Calculated properties

DFT (LDA) run on perovskite NaTaO3, (001) film at +2% biaxial strain, space group Amm2, pseudocubic axes a ≤ b, single domain at 0 K and fixed strain (remark: the same calculation in r2SCAN+rVV10 missed its lab check; a very soft mode makes the permittivity uncertain normal to the film; the cell is polar, so this may be a frozen ferroelectric's response; its symmetry isn't settled; the soft mode is very sensitive to the pseudopotentials) finished: lower bound on the lowest principal static permittivity = 73.0, intermediate principal static relative permittivity = 265, largest eigenvalue of the static dielectric tensor = 560